Calculated properties

Compound	Symmetry	Functional	Magnetic moment [μB per atom]
TlLuTe2	R-3m	r2SCAN+rVV10	0.00